Calculated properties

SrTi2Ir3 [P4/mmm] was studied in SevenNet-l3i5 (machine-learned potential), where its volume per atom equals 17.8 Å3/atom. IrRu [Pmmn] was studied in GGA-PBEsol, where its volume per atom equals 13.7 Å3/atom.